DFT results

Within TASK, the H-decorated V_N near the interface between SiO2 and the polar GaN surfaces (1.3 Å inside GaN from interface 1, SiO2/GaN on the (0001) Ga face) (remark: one site in one model; includes a wider rearrangement of the stack; its depth differs with its charge; the same calculation in HSE06 missed its lab check) is found to have a (+2/0) charge transition level above the VBM of GaN of 1.60 eV.

Within r2SCAN meta-GGA, an O vacancy with added S near the interface of Al2O3 on GaN(0001) (0.8 Å into the amorphous Al2O3 from interface 1, the Ga face, (0001), of GaN against Al2O3) (remark: one site in one model; includes a wider rearrangement of the stack; the same calculation in HSE06 missed its lab check) is found to have a (+2/0) charge transition level above the VBM of GaN of 0.06 eV.